First-principles data

formula & space group & method & net moment [μB per atom] \\
\hline
PtGeS & P213 & r2SCAN & 0.0 \\
CaMgTi$_{2}$O$_{6}$ & R3, #146 & PBE0 & 0.0 \\
NbS$_{3}$ & P2$_{1}$/m, #11 & rev-vdW-DF2 & 0.0 \\
NaBiNb2O7 & P212121 & HSE06 & 0.0 \\